Calculated properties

NbCoNiAl (No. 216), at a pressure of 6 GPa by r2SCAN meta-GGA (remark: without LO-TO splitting) -> highest-frequency Γ mode without LO–TO splitting 326 cm⁻¹
R-Nb2O5, uniaxially strained by -1% along [010] by r2SCAN meta-GGA (remark: without LO-TO splitting) -> highest-frequency Γ mode without LO–TO splitting 829 cm⁻¹; vs lab value: unstrained Nb2O5 (N, C2/m): highest zone-centre phonon 995 cm⁻¹ (298 K)
BaSnN2 (No. 129) by HSE06 hybrid DFT (remark: without LO-TO splitting) -> highest-frequency Γ mode without LO–TO splitting 654 cm⁻¹
MgPd5 (No. 65) by HISS (remark: without LO-TO splitting) -> highest-frequency Γ mode without LO–TO splitting 251 cm⁻¹
Mg3PCl3 (No. 6) by HSE06 hybrid DFT (remark: without LO-TO splitting) -> highest-frequency Γ mode without LO–TO splitting 434 cm⁻¹
Pd7Cd (Fm-3m), -1.2% uniaxial strain along [110] by GFN1-xTB (tight binding) (remark: without LO-TO splitting) -> highest-frequency Γ mode without LO–TO splitting 191 cm⁻¹
In4N3Sb (No. 160) by r2SCAN meta-GGA (remark: without LO-TO splitting) -> highest-frequency Γ mode without LO–TO splitting 604 cm⁻¹
Al4NP2As (No. 160), at the lattice parameters of Ga4NP2As by PET-OMat-S (machine-learned potential) (remark: without LO-TO splitting) -> highest-frequency Γ mode without LO–TO splitting 656 cm⁻¹
HgF2 (No. 62), ε = +3% along [100], all other strain components zero by PET-OMAD-S+D3(BJ) (machine-learned potential) (remark: without LO-TO splitting) -> highest-frequency Γ mode without LO–TO splitting 365 cm⁻¹
Mg2La2Ag3AuIn2 (No. 5), at the lattice parameters of Mg2La2Ag3AuAl2 by SevenNet-0 (machine-learned potential) (remark: without LO-TO splitting) -> highest-frequency Γ mode without LO–TO splitting 236 cm⁻¹
CoNi7 (No. 225) by r2SCAN meta-GGA (remark: without LO-TO splitting) -> highest-frequency Γ mode without LO–TO splitting 304 cm⁻¹
TlCaRhI6 (No. 149) by PET-MAD-S 1.6 (machine-learned potential) (remark: without LO-TO splitting) -> highest-frequency Γ mode without LO–TO splitting 198 cm⁻¹